r²SCAN run on YMnFeO₄ in P4₁22, tetragonal finished: shear modulus = 61 GPa, Young's modulus = 162 GPa
r²SCAN run on Li2HgZn2SnS6 in P-4 finished: shear modulus = 21 GPa, Young's modulus = 55 GPa